Calculated properties

r²SCAN ΔSCF on r²SCAN+rVV10 geometries predicts that a Si atom (bonded to 4 O) of intact adsorbed Si(OEt)4 on adsorbate-free Al (111) facet (coverage 0.91 per nm²) (remark: not checked against measurements) has an initial-state part of the Si 2p3/2 shift (relative to Si bonded to 4 O in gaseous Si(OEt)4, after adding the adsorbate-free surface's work function) of 2.03 eV.

r²SCAN ΔSCF on r²SCAN+rVV10 geometries gives a Si atom (in C6H18BiClSbSi2; bonded to 3 C and Sb; one of 2 alike) of the adsorbed product of the step O-BiCl2* + Sb(SiMe3)3 → O-BiCl(Sb(SiMe3)2)* + SiMe3Cl (earlier: BiCl3 binds at O-H and loses Cl as HCl) on α-cristobalite SiO2(101) with 4.9 single silanols per nm² (coverage 0.61 per nm²) (remark: its lab check passed, but had no case like this; the product may have lower forms) an initial-state part of the Si 2p3/2 shift (relative to the substrate's own line) of -2.11 eV.

r²SCAN ΔSCF on r²SCAN+rVV10 geometries predicts that a surface Si atom (bonded to Cl, Si and 2 Ge, and to N of the adsorbate; 1.7 Å below the adsorbate-free surface's top heavy atom) beside intact adsorbed Hf(NMe2)4 on (2×1)-reconstructed Si₀.₅Ge₀.₅(100) with each dimer atom capped by a single Cl (coverage 0.82 per nm²) (remark: its lab check passed, but had no case like this; one random arrangement of the alloy; at best metastable, as a reacted form is lower) has an initial-state part of the Si 2p3/2 shift (relative to the substrate's own line) of 1.04 eV.